First-principles data

| compound | symmetry | case | functional | avg. 1NN radial relaxation around the defect (+ outward, − inward) [angstrom] | maximum host-atom displacement Δr_max [angstrom] |
|---|---|---|---|---|---|
| Al4TaTi | Amm2 | neutral Al vacancy (V_Al) (site 3 of 4), supercell of 36 atoms | PBE | -0.028 | 0.111 |
| CuGeAs | F-43m | neutral Cu vacancy (V_Cu), supercell of 24 atoms | LDA | -0.120 | 0.201 |
| AlGa2As3 | P3m1 | neutral Ga vacancy (V_Ga) (site 1 of 2), supercell of 24 atoms | PBE | -0.172 | 0.196 |
| MgLaGa | P31m | neutral Mg-on-La antisite, 27-atom cell | PBEsol | -0.036 | 0.086 |
| GeSb2Se4 | R-3m | neutral Se vacancy (V_Se) (next to 3 Ge and 3 Se), biaxially strained by +1.5% in the (0001) plane (ordered-cell indices), supercell of 28 atoms | PBEsol | -0.068 | 0.854 |
| Ta2ScLuO8 | P2 | neutral Ta vacancy (V_Ta) (site 1 of 2), supercell of 24 atoms | PBEsol | 0.283 | 0.563 |
| MnZnTe2 | P-4m2 | neutral Mn vacancy, 32-atom cell | PBEsol | -0.168 | 0.176 |
| Ti3NbSi4 | Pmmm | neutral Nb vacancy (V_Nb), supercell of 32 atoms | PBE | -0.069 | 0.125 |
| NiCo2FeB2 | Cm | neutral antisite Co on the Ni sublattice (Co_Ni), supercell of 36 atoms | PBEsol | -0.004 | 0.023 |
| antifluorite Mg2Sn | Fm-3m | neutral Mg vacancy, 24-atom cell | PBEsol | -0.030 | 0.059 |
| ordered ZnSe0.5Te0.5 | P3m1 | neutral Zn vacancy (V_Zn) (next to 4 Se), supercell of 32 atoms | PBE | -0.049 | 0.138 |
| WTiSi4 | F222 | neutral Si vacancy (V_Si) (next to 5 Si, 3 Ti and 2 W), supercell of 36 atoms | r²SCAN | -0.040 | 0.151 |